[LAK on r2SCAN geometries] low-density non-crystalline InGaZnO4 (mass density 5.53 g/cm³), Ga atom (bonded to 4 O at 1.83 to 1.90 Å) (the 4th highest in coupling of 4 such), quenched sample no. 2, free of defects (remark: such values missed their lab check; a learned potential made the glass): quadrupole coupling C_Q of ⁷¹Ga = -18.0 MHz